[r²SCAN+U] CoZr4(AsO4)6 [#7]: ΔE_f = -2.3 eV atom⁻¹